crystal	space group	system	method	remark	surface energy γ [J/m²]
SrLaZn₂Si₂	P-3m1, No. 164	(11-20) surface plane, t_film = 10.5 Å	DFT-r2SCAN	-	1.2
MgRuAs	P-62m, No. 189	(10-10) surface plane, t_film = 17.3 Å	DFT-r2SCAN	-	1.5
Zr₂TiRh₃	Immm, No. 71	(001) surface plane, t_film = 21.9 Å	DFT-r2SCAN	-	1.6
NiCu₄Al₂	R3m, No. 160	(11-20) surface plane, t_film = 5.3 Å	MACE-MPA-0 (machine-learned potential)	-	1.3
Ag₃PSe₄	Pmn2₁, No. 31	(100) surface plane, t_film = 11.8 Å	DFT (LDA)	doubtful: it includes the strain energy of another functional's geometry	0.4
TiGa	I4₁/amd, No. 141	(001) surface plane, t_film = 4.8 Å	DFT-PBEsol	-	1.6
Pt₅Al	P-62m, No. 189	(10-10) surface plane, t_film = 12.4 Å	PET-OMat-S (machine-learned potential)	-	1.7
CoAgCu	C2/m, No. 12	(110) surface plane, t_film = 10.1 Å	HSEsol	doubtful: it includes the strain energy of another functional's geometry	1.3
Sc₆PtSe₂	P-62m, No. 189	(10-10) surface plane, t_film = 19.4 Å	DFT-r2SCAN	-	0.7
HfZrNb₂Si₂	I4mm, No. 107	(100) surface plane, t_film = 7.6 Å	DFT-PBEsol	-	2.6
Y₂Cu₂O₅	C2/m, No. 12	(100) surface plane, t_film = 5.7 Å	DFT (LDA)	doubtful: it includes the strain energy of another functional's geometry	1.0
Hf₂TaMoSi₂	Pmn2₁, No. 31	(100) surface plane, t_film = 7.0 Å	r2SCAN+SOC	doubtful: it includes the strain energy of another functional's geometry	2.8